Computed values

non-crystalline Ga-Zn oxide of metal composition Ga:Zn = 5:1, O atom (neighbours Ga at 1.82 Å (which has 4 O), Ga at 1.83 Å (4 O), Zn at 2.02 Å (5 O)), defect-free, quenched sample 3 by r2SCAN ΔSCF (remark: not checked against measurements; a learned potential made the glass) -> O 1s XPS binding energy shift vs. the mean over O atoms in the defect-free film 0.36 eV
bare, unpassivated (111) Cu2O, O atom (bonded to H and C, and to Cu of the surface; donating an H bond to O) of intact adsorbed MeOH, coverage 0.81 per nm² by HSE06 ΔSCF on r2SCAN+rVV10 geometries (remark: not checked against measurements; another termination may be more stable; the surface is metastable, as it has a lower form; includes a rearrangement of the slab) -> O 1s CLS (ref. O bonded to H and C in MeOH gas) -0.15 eV
a-In–Ga–Zn–O with cation ratio In:Ga:Zn = 1:4:1, O atom (neighbours Ga at 1.87 Å (which has 3 O), Zn at 2.08 Å (4 O), In at 2.17 Å (5 O), Ga at 2.29 Å (5 O); 2.87 Å from the defect) at an O vacancy holding two H (charge 0; as two H on metals; the missing O was bonded to 3 Ga; nearest metals Ga at 2.1 Å, Ga at 2.3 Å, Ga at 2.9 Å, Zn at 3.0 Å and Ga at 3.2 Å) by LAK ΔSCF on r2SCAN geometries (remark: not checked against measurements; a learned potential made the glass; includes a lasting rearrangement of the glass) -> O 1s XPS binding energy shift vs. the mean over O atoms in the defect-free film -0.12 eV
amorphous InGaZnO4 with an amorphous Al2O3 overlayer, O atom (bonded to 1 Ga at 1.81 Å, 1 Zn at 1.91 Å and 1 In at 2.21 Å; 5.6 Å from the defect's centre; 1.7 Å into the amorphous InGaZnO4 from the interface) at an O vacancy with added 2 H (charge +4; 1.9 Å into the amorphous InGaZnO4 from the interface) in a stack by HSE06 ΔSCF (remark: atoms' shifts narrowly missed their lab check; one small model of the interface; includes a wider rearrangement of the stack; atoms move off their sites; the passivant doesn't stay bonded at the defect) -> O 1s chemical shift relative to the same atom in the absence of the defect 1.09 eV
amorphous InGa3Zn2O8 with an amorphous Al2O3 overlayer, O atom (bonded to 1 Al at 1.77 Å, 1 Ga at 1.88 Å and 1 Zn at 1.99 Å; bonded to the added Al; 1.5 Å into the amorphous InGa3Zn2O8 from the interface) at Al on Ga's site (charge 0; 2.1 Å into the amorphous InGa3Zn2O8 from the interface) in a stack by r2SCAN ΔSCF on HSE06 geometries (remark: atoms' shifts narrowly missed their lab check; one small model of the interface) -> O 1s chemical shift relative to the same atom in the absence of the defect 0.02 eV
amorphous Al2O3 with an amorphous HfO2 overlayer, O atom (bonded to 3 Al at 1.76 to 1.83 Å; 2.5 Å from the defect's centre; 3.8 Å into the amorphous Al2O3 from the other interface) at an O vacancy (charge +2; 5.1 Å into the amorphous Al2O3 from the interface) in a stack by r2SCAN ΔSCF on HSE06 geometries (remark: atoms' shifts narrowly missed their lab check; one small model of the interface; includes a wider rearrangement of the stack) -> O 1s chemical shift relative to the same atom in the absence of the defect 0.58 eV
orthorhombic Hf0.5Zr0.5O2(100) film on an amorphous Al2O3 substrate, O atom (bonded to 1 Al at 1.77 Å, 1 Hf at 2.10 Å and 1 Zr at 2.10 Å; 4.8 Å from the defect's centre; 0.1 Å into the orthorhombic Hf0.5Zr0.5O2 from the interface) at interstitial O (charge -2; 3.4 Å into the amorphous Al2O3 from the interface) in a stack by r2SCAN ΔSCF on HSE06 geometries (remark: atoms' shifts narrowly missed their lab check; one small model of the interface; the alloy is an ordered stand-in; includes a wider rearrangement of the stack; a lower structure may be missing) -> O 1s chemical shift relative to the same atom in the absence of the defect -0.34 eV
amorphous Ga-Zn oxide (Ga:Zn = 1:1), O atom (of a hydroxyl; neighbours Zn at 1.88 Å (which has 4 O), Zn at 1.98 Å (4 O); H at 0.986 Å; 0.99 Å from the defect) at interstitial H (charge -1; as a hydroxyl; nearest metals Zn at 2.2 Å, Zn at 2.4 Å, Ga at 2.5 Å, Ga at 3.0 Å and Ga at 3.0 Å) by r2SCAN ΔSCF (remark: a learned potential made the glass; metals trap two of the electrons; includes a lasting rearrangement of the glass; without the cell's charged background, about 0.2 eV higher per unit of positive charge) -> O 1s XPS binding energy shift vs. the mean over O atoms in the defect-free film 0.38 eV
aminated m-HfO2(001) with 3.8 bridging NH2/nm² and 3.8 bridging OH/nm², O atom (bonded to Ru, and to Hf of the surface) of intact adsorbed RuO4, coverage 0.95 per nm² by PBEsol ΔSCF on r2SCAN+rVV10 geometries (remark: not checked against measurements; the surface is metastable, as it has a lower form; less sure, as electrons probably drifted into a level that the hole pulls down) -> O 1s XPS chemical shift referenced to the O atom bonded to Ru in the free RuO4 molecule -2.72 eV
hydroxylated bixbyite In2O3(111) surface with 3.4 bridging OH groups per nm², O atom (bonded to H and C, and to In of the surface; donating an H bond to O) of intact adsorbed HCOOH, coverage 0.56 per nm² by r2SCAN ΔSCF on r2SCAN+rVV10 geometries (remark: not checked against measurements; at best metastable, as a reacted form is lower) -> O 1s binding energy shift relative to O bonded to H and C in gas-phase HCOOH -4.28 eV, O 1s initial-state CLS relative to the O bonded to H and C in the free HCOOH molecule -1.95 eV, final-state effect on the O 1s CLS relative to gaseous HCOOH (O bonded to H and C) -2.33 eV
a-In–Ga–Zn–O with cation ratio In:Ga:Zn = 2:1:2, O atom (neighbours Zn at 1.98 Å (which has 4 O), Zn at 2.02 Å (5 O), In at 2.11 Å (6 O), In at 2.22 Å (6 O); 3.86 Å from the defect) at interstitial H (charge -1; as H on metal; nearest metals In at 1.8 Å, Zn at 1.9 Å, Ga at 2.7 Å, Zn at 2.8 Å and In at 3.6 Å) by HSE06 ΔSCF on r2SCAN geometries (remark: not checked against measurements; a learned potential made the glass; usually not the lowest form at this charge; includes a lasting rearrangement of the glass; without the cell's charged background, about 0.2 eV higher per unit of positive charge) -> O 1s XPS binding energy shift vs. the mean over O atoms in the defect-free film -0.65 eV
amorphous HfO2 on amorphous InGaZnO4, O atom (bonded to 3 Hf at 2.10 to 2.19 Å; 2.4 Å from the defect's centre; 2.0 Å into the amorphous HfO2 from the interface) at an O vacancy (charge +2; 3.3 Å into the amorphous HfO2 from the interface) in a stack by r2SCAN ΔSCF on HSE06 geometries (remark: atoms' shifts narrowly missed their lab check; one small model of the interface) -> O 1s chemical shift relative to the same atom in the absence of the defect 0.58 eV
non-crystalline In-Zn oxide of metal composition In:Zn = 1:5, O atom (of a hydroxyl; neighbours Zn at 1.98 Å (which has 3 O), Zn at 2.01 Å (5 O), Zn at 2.08 Å (4 O); H at 0.996 Å; 1.0 Å from the defect) at interstitial H (charge -1; as a hydroxyl; nearest metals Zn at 2.4 Å, Zn at 2.4 Å, Zn at 2.4 Å, Zn at 2.6 Å and Zn at 2.7 Å) by r2SCAN ΔSCF (remark: a learned potential made the glass; metals trap two of the electrons, and in HSE06 such forms are almost never as stable as charge +1; includes a lasting rearrangement of the glass; without the cell's charged background, about 0.2 eV higher per unit of positive charge) -> O 1s XPS binding energy shift vs. the mean over O atoms in the defect-free film 1.41 eV
a-In–Ga–Zn–O with cation ratio In:Ga:Zn = 1:1:2, O atom (neighbours Zn at 1.96 Å (which has 3 O), Ga at 2.03 Å (3 O), In at 2.13 Å (5 O), Zn at 2.19 Å (4 O); 2.96 Å from the defect) at an O vacancy (charge 0; the missing O was bonded to 2 In, 1 Ga and 1 Zn; nearest metals Ga at 1.6 Å, In at 1.9 Å, Zn at 2.3 Å, In at 2.7 Å and Ga at 3.0 Å) by LAK ΔSCF on r2SCAN geometries (remark: not checked against measurements; a learned potential made the glass; includes a lasting rearrangement of the glass) -> O 1s XPS binding energy shift vs. the mean over O atoms in the defect-free film 0.08 eV
Ru(0001) (clean surface), O atom (bonded to C and Ru; O-C 1.25 Å, O-Ru 2.11 Å) of intact adsorbed Ru(acac)3, coverage 0.63 per nm² by r2SCAN ΔSCF on r2SCAN+rVV10 geometries (remark: not checked against measurements; partly dissociated, with a bond stretched by over 18%) -> EB(O 1s) + Φ(adsorbate-free surface) − EB(O 1s of O bonded to 2 H in gas-phase H2O) -3.90 eV, initial-state O 1s binding energy shift (vs. O bound to 2 H in gaseous H2O, work function of the adsorbate-free surface added) 1.02 eV, final-state (FS) term of the O 1s CLS (ref. O bound to 2 H in H2O gas, adsorbate-free surface WF added) -4.92 eV
non-crystalline In-Ga oxide of metal composition In:Ga = 3:1, O atom (neighbours In at 2.07 Å (which has 6 O), In at 2.10 Å (4 O), In at 2.11 Å (5 O); 2.62 Å from the defect) at an O vacancy holding one H (charge -1; as H on metal; the missing O was bonded to 4 In; nearest metals In at 1.7 Å, In at 2.3 Å, In at 2.4 Å, In at 2.7 Å and In at 3.2 Å) by HSE06 ΔSCF on r2SCAN geometries (remark: not checked against measurements; a learned potential made the glass; it may ionize in a larger cell; metals trap two of the electrons, and in HSE06 such forms are almost never as stable as charge +1; without the cell's charged background, about 0.2 eV higher per unit of positive charge) -> O 1s XPS binding energy shift vs. the mean over O atoms in the defect-free film -0.78 eV
a-In–Ga–Zn–O with cation ratio In:Ga:Zn = 2:1:1, O atom (neighbours Ga at 1.87 Å (which has 4 O), Ga at 1.88 Å (4 O), Zn at 2.06 Å (4 O), In at 2.35 Å (6 O); 3.94 Å from the defect) at an O vacancy holding one H (charge +1; as H on metal; the missing O was bonded to 1 In and 2 Ga; nearest metals Ga at 1.7 Å, Ga at 2.2 Å, In at 2.3 Å, In at 3.0 Å and Zn at 3.4 Å) by HSE06 ΔSCF on r2SCAN geometries (remark: not checked against measurements; a learned potential made the glass; without the cell's charged background, about 0.2 eV higher per unit of positive charge) -> O 1s XPS binding energy shift vs. the mean over O atoms in the defect-free film 0.58 eV
a-In–Ga–Zn–O with cation ratio In:Ga:Zn = 5:1:6, O atom (neighbours Zn at 1.99 Å (which has 4 O), Zn at 1.99 Å (3 O), Zn at 2.01 Å (4 O), In at 2.29 Å (6 O); 2.37 Å from the defect) at an O vacancy holding two H (charge 0; as two H on metals; the missing O was bonded to 4 Zn; nearest metals Zn at 1.9 Å, Zn at 1.9 Å, Zn at 1.9 Å, Zn at 2.2 Å and Ga at 3.5 Å) by HSE06 ΔSCF on r2SCAN geometries (remark: not checked against measurements; a learned potential made the glass) -> O 1s XPS binding energy shift vs. the mean over O atoms in the defect-free film 0.40 eV
monoclinic HfO2(010) sandwiched between TiN(001) electrodes, O atom (bonded to 3 Hf at 2.02 to 2.13 Å; 2.7 Å from the defect's centre; 4.5 Å into the monoclinic HfO2(010) from the electrode's outer plane) at interstitial C (2.1 Å into the monoclinic HfO2(010) from the electrode's outer plane) in a stack by PBEsol ΔSCF on r2SCAN geometries (remark: atoms' shifts narrowly missed their lab check; one small model of the interface; the stack has a lower, rebuilt form; includes a wider rearrangement of the stack; atoms move off their sites; the shift's zero is unsure by a few tenths of an eV) -> O 1s XPS chemical shift relative to the average binding energy 3–5.5 Å from the metal electrode in defect-free monoclinic HfO2(010) -0.67 eV, initial-state term of ΔEB(O 1s) relative to the mean EB at 3–5.5 Å from the metal in defect-free monoclinic HfO2(010) -0.65 eV, screening part of the O 1s XPS chemical shift, measured from the mean line position 3–5.5 Å away from the metal in (010)-oriented monoclinic HfO2 with the defect absent -0.02 eV
structural model 3 of SiO2 on (001)-oriented Si, O atom (bonded to 2 Si at 1.62 to 1.63 Å with an angle of 137°; 3.5 Å from the defect's centre; 3.0 Å into the amorphous SiO2 from the interface) at a Si dangling bond (backed by three Si, a centre of the Pb family) with added NH2 (charge 0; 0.1 Å into the amorphous SiO2 from the interface) in a stack by PBEsol ΔSCF on HSE06 geometries (remark: atoms' shifts narrowly missed their lab check; one small model of the interface) -> O 1s core-electron binding energy shift (ΔCEBE), zeroed at the interior average of the amorphous SiO2 film without the defect -0.08 eV, initial-state part of ΔEB(O 1s) w.r.t. the mean EB of interior sites in amorphous SiO2 with the defect absent 0.07 eV, screening contribution to the O 1s binding-energy shift with respect to the average inside the a-SiO2 without the defect -0.15 eV
hydroxylated anatase TiO2(001), with 4.7 terminal OH per nm², O atom (bonded to C and Hf) of intact adsorbed Hf(OMe)4, coverage 0.78 per nm² by HSE06 ΔSCF on r2SCAN+rVV10 geometries (remark: not checked against measurements; the real surface's full reconstruction is left out) -> O 1s binding energy shift relative to O bonded to C and Hf in gas-phase Hf(OMe)4 0.07 eV
non-crystalline In-Ga oxide of metal composition In:Ga = 1:5, O atom (neighbours Ga at 1.89 Å (which has 5 O), Ga at 1.95 Å (6 O), Ga at 2.02 Å (5 O)), defect-free, quenched sample 8 by r2SCAN ΔSCF (remark: not checked against measurements; a learned potential made the glass) -> O 1s XPS binding energy shift vs. the mean over O atoms in the defect-free film -0.31 eV
a-In–Ga–Zn–O with cation ratio In:Ga:Zn = 1:1:4, O atom (neighbours Zn at 1.88 Å (which has 3 O), Zn at 1.99 Å (4 O), In at 2.22 Å (5 O), In at 2.39 Å (6 O); 2.98 Å from the defect) at an O vacancy (charge +2; the missing O was bonded to 1 Ga and 2 Zn; nearest metals Zn at 2.1 Å, Zn at 2.3 Å, Ga at 2.9 Å, Zn at 3.1 Å and Zn at 3.2 Å) by LAK ΔSCF on r2SCAN geometries (remark: not checked against measurements; a learned potential made the glass; without the cell's charged background, about 0.2 eV higher per unit of positive charge) -> O 1s XPS binding energy shift vs. the mean over O atoms in the defect-free film 0.27 eV
amorphous SiO2 with an amorphous Hf0.5Zr0.5O2 overlayer, O atom (bonded to 1 H at 0.97 Å, 1 Si at 1.70 Å and 1 Hf at 2.21 Å; bonded to the added H; 0.9 Å into the amorphous SiO2 from the interface) at interstitial H (charge +1; 1.7 Å into the amorphous SiO2 from the interface) in a stack by HSE06 ΔSCF (remark: atoms' shifts narrowly missed their lab check; one small model of the interface) -> O 1s chemical shift relative to the same atom in the absence of the defect 3.40 eV
β-Si3N4(0001) with 6.0 Si-H and 6.0 NH per nm², O atom (bonded to Si of the surface; accepting an H bond from N) of reacted O3 (split into OH (with H from the slab, on Si), O (on Si) and O (on N)), coverage 0.67 per nm² by HSE06 ΔSCF on r2SCAN+rVV10 geometries (remark: not checked against measurements; other products may be lower; less sure, as electrons probably drifted into a level that the hole pulls down) -> ΔBE O 1s (ref. O bonded to 2 O in gas-phase O3) -14.35 eV
tetragonal TiSrO3 (I4/mcm), Ti-site Pt, charge 0, atom: O with 1 Ti at 1.94 Å, 1 Pt at 1.99 Å and 4 Sr at 2.66 to 2.89 Å, 2.0 Å from the defect by r2SCAN ΔSCF (remark: such values missed their lab check) -> O 1s core-level shift relative to the same site in the perfect crystal 0.51 eV, O 1s binding energy minus its site-averaged value in the defect-free lattice 0.50 eV, O 1s initial-state CLS vs. the equivalent site in defect-free bulk 0.57 eV, ΔEB(O 1s) due to final-state effects (vs. the same site in the pristine host) -0.06 eV
monoclinic ZrO2, Sr–Ti defect pair (Sr_Zr–Ti_Zr), charge -2, atom: O with 1 Ti at 1.78 Å, 1 Zr at 2.15 Å and 1 Sr at 2.38 Å, 1.8 Å from the defect by r2SCAN ΔSCF (remark: such values missed their lab check) -> O 1s core-level shift relative to the same site in the perfect crystal -0.39 eV, O 1s binding energy minus its site-averaged value in the defect-free lattice -0.62 eV, O 1s initial-state CLS vs. the equivalent site in defect-free bulk -0.21 eV, ΔEB(O 1s) due to final-state effects (vs. the same site in the pristine host) -0.18 eV
non-crystalline In-Zn oxide of metal composition In:Zn = 2:1, O atom (of a hydroxyl; neighbours In at 2.25 Å (which has 6 O), In at 2.26 Å (5 O), In at 2.39 Å (6 O); H at 0.988 Å; 0.99 Å from the defect) at interstitial H (charge -1; as a hydroxyl; nearest metals In at 2.6 Å, In at 2.8 Å, In at 2.8 Å, In at 2.8 Å and In at 3.2 Å) by r2SCAN ΔSCF (remark: a learned potential made the glass; it may ionize in a larger cell; metals trap two of the electrons, and in HSE06 such forms are almost never as stable as charge +1; includes a lasting rearrangement of the glass; without the cell's charged background, about 0.2 eV higher per unit of positive charge) -> O 1s XPS binding energy shift vs. the mean over O atoms in the defect-free film 0.97 eV
non-crystalline In-Ga oxide of metal composition In:Ga = 2:1, O atom (neighbours Ga at 1.88 Å (which has 4 O), Ga at 1.91 Å (4 O), In at 2.30 Å (6 O), In at 2.34 Å (6 O); 3.99 Å from the defect) at an O vacancy holding one H (charge +1; as H on metal; the missing O was bonded to 3 In and 1 Ga; nearest metals In at 2.2 Å, In at 2.2 Å, In at 2.2 Å, Ga at 2.3 Å and Ga at 4.0 Å) by r2SCAN ΔSCF (remark: not checked against measurements; a learned potential made the glass; without the cell's charged background, about 0.2 eV higher per unit of positive charge) -> O 1s XPS binding energy shift vs. the mean over O atoms in the defect-free film 0.50 eV
a-In–Ga–Zn–O with cation ratio In:Ga:Zn = 3:2:1, O atom (neighbours Ga at 1.83 Å (which has 4 O), In at 2.08 Å (5 O), In at 2.23 Å (6 O); 2.41 Å from the defect) at an O vacancy holding one H (charge -1; as H on metal; the missing O was bonded to 2 In and 2 Ga; nearest metals Ga at 1.7 Å, Ga at 1.9 Å, In at 2.9 Å, In at 3.4 Å and In at 3.4 Å) by r2SCAN ΔSCF (remark: not checked against measurements; a learned potential made the glass; it may ionize in a larger cell; metals trap two of the electrons, and in HSE06 such forms are almost never as stable as charge +1; includes a lasting rearrangement of the glass; without the cell's charged background, about 0.2 eV higher per unit of positive charge) -> O 1s XPS binding energy shift vs. the mean over O atoms in the defect-free film 0.47 eV
Si0.5Ge0.5(001)/SiO2 heterostructure with the Si0.5Ge0.5 epitaxially strained to Si, O atom (bonded to 2 Si at 1.64 to 1.65 Å with an angle of 134°; 2.5 Å from the defect's centre; 2.1 Å into the amorphous SiO2 from the interface) at an O vacancy (charge 0; 0.7 Å into the amorphous SiO2 from the interface) in a stack by r2SCAN ΔSCF on HSE06 geometries (remark: atoms' shifts narrowly missed their lab check; one small model of the interface; the alloy is an ordered stand-in) -> O 1s chemical shift relative to the same atom in the absence of the defect -0.41 eV
TiN(001)/a-ZrO2/TiN(001) MIM structure with 5.2 added oxygen atoms per nm², added O atom (bonded to 5 Ti at 2.00 to 2.31 Å; in the electrode's outer plane) at O on N's site (in the electrode's outer plane) in a stack by PBEsol ΔSCF on r2SCAN geometries (remark: atoms' shifts narrowly missed their lab check; one small model of the interface; the shift's zero is unsure by a few tenths of an eV) -> O 1s core-level shift (CLS) referenced to the average binding energy 3 to 5.5 Å from the metal in amorphous ZrO2 with the defect absent 0.40 eV, initial-state component of the O 1s CLS vs. the mean line in defect-free a-ZrO2 at 3–5.5 Å from the metal 1.06 eV, final-state (screening) contribution to the O 1s binding-energy shift with respect to the mean peak position 3–5.5 Å from the metal in amorphous ZrO2 without the defect -0.66 eV